- an As dangling bond (backed by two Ga and one Al) with added F near the interface of Al2O3 on As-terminated GaAs(001), 1.0 Å into the GaAs from interface 2, the lower As-terminated (001) face of GaAs against Al2O3: TASK (remark: one site in one model; one charge is only metastable; a lower structure may be missing; the passivant also bonds to other atoms; the passivant doesn't stay bonded at the defect; includes a wider rearrangement of the stack; the defect moves or rebonds away from this site; the same calculation in HSE06 missed its lab check) thermodynamic charge transition level ε(0/-1) referenced to the GaAs valence band maximum -0.17 eV
- As-vacancy defect close to the HfO2-on-GaAs(001) interface (GaAs termination: Ga), 1.8 Å into the GaAs from interface 1, the upper cation-terminated (001) face of GaAs against HfO2, at a site bonded to 4 Ga: TASK (remark: one site in one model; the same calculation in HSE06 missed its lab check) thermodynamic charge transition level ε(+1/0) referenced to the GaAs valence band maximum 0.57 eV, thermodynamic charge transition level ε(0/-1) referenced to the GaAs valence band maximum 0.89 eV